FeCo4Sn [C2/m] was studied in PBEsol, where its D(E) averaged from about 0.2 eV below to about 0.2 eV above EF equals 1.091 states/eV per atom, its spin polarization ratio near the Fermi energy equals -58.53 % and its maximum local spin moment equals 2.359 μB.
Within r2SCAN, Ir₅Ni₂ [#139] (P = 2 GPa) is found to have a D(E) averaged from about 0.2 eV below to about 0.2 eV above EF of 1.046 states/eV per atom.
Within EV93, V₃B₄ [#71] (ε_[001] = -3%, uniaxial) is found to have a D(E) averaged from about 0.2 eV below to about 0.2 eV above EF of 0.404 states/eV per atom.
Within WC, MnNiGe₄ [#123] is found to have a D(E) averaged from about 0.2 eV below to about 0.2 eV above EF of 0.502 states/eV per atom, a spin polarization ratio near the Fermi energy of -10.40 % and a maximum local spin moment of 3.063 μB.
Re₂MoTe₆ [#187] was studied in r2SCAN+rVV10, where its D(E) averaged from about 0.2 eV below to about 0.2 eV above EF equals 0.597 states/eV per atom.
U₂Cu₂In [#127] was studied in HSE06 (remark: not the ground state), where its D(E) averaged from about 0.2 eV below to about 0.2 eV above EF equals 0.390 states/eV per atom, its spin polarization ratio near the Fermi energy equals 44.33 % and its maximum local spin moment equals 2.543 μB.
Sc₂InSe [#194] was studied in r2SCAN+rVV10, where its D(E) averaged from about 0.2 eV below to about 0.2 eV above EF equals 0.558 states/eV per atom.
Within MS-PBEl, Au₂SnSb [#123] (+1.6% uniaxial deformation along [110], cell otherwise fixed) is found to have a D(E) averaged from about 0.2 eV below to about 0.2 eV above EF of 0.440 states/eV per atom, a ⟨vF⟩ of 11.58 10⁵ m/s, a strain energy per atom of 3.189 meV/atom and a uniaxial stress σ (positive in tension) of 2.778 GPa.
Within MS0, K₂TaBr₆ [#225] (ε_[110] = +1.2%, uniaxial) is found to have a D(E) averaged from about 0.2 eV below to about 0.2 eV above EF of 1.000 states/eV per atom.
Within WC, V₂B [#140] (P = 5 GPa) is found to have a D(E) averaged from about 0.2 eV below to about 0.2 eV above EF of 0.612 states/eV per atom.
Within LDA, Co₅CuAl₄ [#123] is found to have a D(E) averaged from about 0.2 eV below to about 0.2 eV above EF of 0.721 states/eV per atom, a spin polarization ratio near the Fermi energy of -39.05 % and a maximum local spin moment of 0.416 μB.
SbAl₃N₂P₂ [#156] was studied in LDA, where its D(E) averaged from about 0.2 eV below to about 0.2 eV above EF equals 0.198 states/eV per atom.